Q: What does r²SCAN give for Y4Pd12Ga (Im-3m)?
A: The nearest neighbours (Pd–Ga) is 2.40 Å, the nearest neighbours (Pd–Pd) is 2.76 Å and the nearest neighbours (Y–Pd) is 2.97 Å.

Q: What does r²SCAN give for Zn2Ga6Sn (P4/mmm, No. 123)?
A: The absorption of a small sphere in water (400 to 700 nm) is 3.0 μm²/μm³ and the absorption of a small sphere in water (700 to 1350 nm) is 0.90 μm²/μm³.